| Formula | Symmetry | Method | Resistivity times mean free path, ρλ (along c) [10⁻¹⁶ Ω m²] |
|---|---|---|---|
| Al<sub>4</sub>Ta | No. 166 | DFT-r2SCAN | 21.85 |
| Sn<sub>4</sub>NiCu | No. 123 | DFT-r2SCAN | 10.67 |
| Au<sub>5</sub>Rb | No. 191 | DFT-r2SCAN | 14.41 |
| Al<sub>3</sub>Cu<sub>2</sub>Ni | No. 164 | DFT-r2SCAN | 12.95 |